Crystal, Space group, Case, Theory, Remark, Result
RbNa2H2F, I4/mmm, -, HSE06, -, volume 18.3 Å³/atom
intermetallic AlCoIrNi, "Pmmm, No. 47", -, SevenNet-0 (machine-learned potential), doubtful: it relaxed to a cell whose proportions differ from the given one's by over 8%; without LO-TO splitting, top optical phonon 285 cm-1
HfTaTi2N4, Cmmm, -, PET-OMAD-S (machine-learned potential), -, shear modulus (Hill average) 146.3 GPa; Young's modulus (Hill average) 374.0 GPa; Poisson's ratio (Hill average) 0.278; longitudinal speed of sound in a polycrystal 6.761 km/s; transverse speed of sound in a polycrystal 3.748 km/s; elastic Debye temperature 573.4 K
LaSc2AlN4, Pmmm, on the lattice of YSc2AlN4, WC, -, density of states within about 0.2 eV of the Fermi level 0.165 states/eV per atom